Calculated properties

Compound  Symmetry  System  Theory  Result
InAlPAs  R3m  +2% biaxial strain in the (0001) plane  GFN1-xTB (tight binding)  strain energy 6.584 meV/atom; mean in-plane stress σ∥ (positive = tensile) 2.202 GPa
PtAuSn8  C222  -2.4% biaxial strain in the (010) plane  PET-OMAD-S (machine-learned potential)  strain energy 8.969 meV/atom; mean in-plane stress σ∥ (positive = tensile) -2.600 GPa
Ba2LaCu3O7  Pmmm  +3% uniaxial strain along [001], other dimensions held  PET-OMAD-S (machine-learned potential)  strain energy 5.126 meV/atom; σ_uniaxial (tensile > 0) 3.834 GPa
defect chalcopyrite ZnGa2Se4  I-4  -2% biaxial strain in the (001) plane  PET-OMat-S (machine-learned potential)  strain energy 3.592 meV/atom; mean in-plane stress σ∥ (positive = tensile) -1.171 GPa